DFT results

Q: What does LC-ωPBE-D3(BJ)/SMD//B3LYP-D4 with no outer waters and a literature proton hydration energy give for the aqueous deprotonation with ligand loss [Cu(C₅H₇O₂)(H₂O)₄]⁺ → [Cu(C₅H₇O₂)(OH)(H₂O)₂] + H₂O + H⁺ (ligand, in any protonation state: acetylacetonate) (remark: the same calculation in ωB97M-V/SMD missed its lab check; the method's mean absolute error on like measurements is 4.1 log units)?
A: The −log₁₀ Ka (T = 25 °C) is 9.0.

Task: estimate the r2SCAN-D4/SMD//B3LYP-D4 with 12 explicit outer waters result for the aqueous equilibrium [VOF3(OH)(H2O)]⁻ ⇌ [VO2F3]²⁻ + H2O + H⁺ (remark: the same calculation in ωB97M-V/SMD missed its lab check; the method's mean absolute error on like measurements is 2.6 log units).
Answer: −log₁₀ Ka (T = 25 °C) 0.2